Computed values

r2SCAN predicts that Ca7Cu3 (space group P63mc) has a resistivity × MFP, worst axis of 25.3 ×10⁻¹⁶ Ω m². r2SCAN predicts that Th3Ge2 (space group No. 127) has a resistivity × MFP, worst axis of 24.0 ×10⁻¹⁶ Ω m². r2SCAN predicts that CePtGa (space group No. 62) has a resistivity × MFP, worst axis of 27.1 ×10⁻¹⁶ Ω m² and a spin polarisation of the current of -30 %. r2SCAN predicts that Y3RhPt2InGe2 (space group No. 38) has a resistivity × MFP, worst axis of 48.6 ×10⁻¹⁶ Ω m². r2SCAN gives YCoP (space group No. 109) a resistivity × MFP, worst axis of 22.0 ×10⁻¹⁶ Ω m² and a spin polarisation of the current of 31 %. r2SCAN+U predicts that NiMnAsO6 (space group No. 163) has a resistivity × MFP, worst axis of 44.8 ×10⁻¹⁶ Ω m² and a spin polarisation of the current of 100 %. r2SCAN predicts that Pd6InSb (space group No. 123) has a resistivity × MFP, worst axis of 45.4 ×10⁻¹⁶ Ω m². r2SCAN predicts that Sc8Ru2Ag (space group Imm2) has a resistivity × MFP, worst axis of 56.1 ×10⁻¹⁶ Ω m².